Calculated properties

Ti₂Sn₂Te₃SSe₄ (space group P1, no. 1), under +2.4% shear between [010] and [001]; DFT (r2SCAN); lowest zone-centre optic mode frequency (negative when imaginary) 31.06 1/cm
Mg2Si (space group Fm-3m), +2% biaxial strain in the (111) plane; DFT-PBEsol; E(ε) − E(0) 6.650 meV per atom; ⟨σ∥⟩ (tension positive) 2.443 GPa
Tl3Ga3S3Te2Se (space group P31m); HSE06+D3(BJ); calculated Eg 0.16 eV
BaNdN (space group P4/nmm, no. 129); DFT-PBEsol; net spin moment 1.05 Bohr magnetons per atom
Ca₂PtNi₃ (space group R3̄m, no. 166); hybrid DFT (HSE06); V/N 16.1 Å³ per atom
CoPt4Ni (space group P4/mmm), +2.25% uniaxial strain along [100]; DFT (LDA); net spin moment 0.60 Bohr magnetons per atom
BeZn₃S₄ (space group R3m, no. 160), +2.4% strain applied along the [11̄00] axis; DFT-PBEsol; E(ε) − E(0) 3.221 meV per atom; uniaxial stress σ (positive in tension) 2.409 GPa
Ta10CoCu (space group C2/m); PBEsol+DMFT; largest lasting magnetic moment of any d shell in the paramagnetic regime 0.519 μB; max. d-shell μ_inst 1.558 μB; m*/m_band 1.202